Calculated properties

GGA-PBE gives body-centered cubic Au a density of states within about 0.2 eV of the Fermi energy of 0.294 states/eV per atom, a Fermi-surface average of v$_F$ of 13.67 10⁵ m/s, an elastic constant C$_{11}$ of 128.7 GPa, an elastic constant C$_{12}$ of 138.3 GPa and an elastic constant C$_{44}$ of 54.73 GPa.
WC gives ZrTaGe2 in Pmm2 a density of states within about 0.2 eV of the Fermi energy of 0.482 states/eV per atom.
GGA-PBEsol gives monoclinic PdPt$_2$NiSi$_4$ in Pm, monoclinic (P = 2 GPa) a density of states within about 0.2 eV of the Fermi energy of 0.265 states/eV per atom.
r²SCAN gives trigonal CdSnN$_2$ in P3m1, trigonal (P = 3 GPa) a density of states within about 0.2 eV of the Fermi energy of 0.143 states/eV per atom.